At the r2SCAN, from the Fermi surface level, AuSi (Cmcm) shows an average plasma frequency of 1.27 eV.
According to r2SCAN, from the Fermi surface, cubic calcium bismuth oxide (Ca3Bi4O12) (Im-3m, cubic) has an average plasma frequency of 3.04 eV.